Computed values

compound; space group; functional; result
Ba1 Ca1 Si1; Pnma; r2SCAN meta-GGA; "abs(C_Q) for Ca 0.319 MHz; highest Ca NQR frequency 0.068 MHz; main component V_zz of the EFG tensor at Si 0.53 ×10²¹ V/m²; (V_xx − V_yy)/V_zz at the Si site 0.07"
Bi2 In1 Mg1 O6; R3; r²SCAN shifted to the HSE06 gap; "calculated offset of the absorption onset above the band gap 0.28 eV; energy at which direct absorption first reaches 10 per micrometre 1.37 eV; direct-transition absorption coefficient α(589 nm) 0.026 per μm; ideal solar cell efficiency for a 0.5 μm thick absorber with direct absorption only 15.3 %"
H2 O4 S1; P21/c; r²SCAN+rVV10; "electron density-of-states effective mass 0.55 m_0; conduction-band effective DOS at 300 K 1e+19 cm⁻³; gap to the next-higher conduction band 1.55 eV; hole effective mass 15 m_0; hole DOS mass m_dh 12 m_0; effective density of states at the valence band edge at 300 K 1e+21 cm⁻³"
Cl8 V3; C2/m; r²SCAN+U+rVV10; net spin moment 0.64 Bohr magnetons per atom
Ge2 Na6 Pt1; R-3m; r2SCAN meta-GGA; "λ at the reflectance dip 470 nm; reflectivity at the dip wavelength 30 %"
Cu3 La3 Pt1; Imm2; r2SCAN meta-GGA; E_form -0.45 eV/atom
Ta3Nb4Au2; C2/m; r2SCAN meta-GGA; C46 1.9 GPa
Li2 P4 Sr3 Zn2; P-3m1; HSE06 hybrid DFT; calculated band gap 1.24 eV